Crystal  Symmetry  Functional  Bulk modulus [GPa]
Be1 Hg2 Mg1 S4  No. 121  PBEsol  67
Al3 Pt1 Ta2  No. 166  PBEsol  192